Calculated properties

SevenNet-0 (machine-learned potential) run on SnZnPb6Se3Te5 in Amm2 (remark: doubtful: the cell and its end members may not have kept one structure) finished: Pb6Sn2Se3Te5–Pb6Zn2Se3Te5 mixing energy (Amm2 endmembers as reference) = 3.041 meV per atom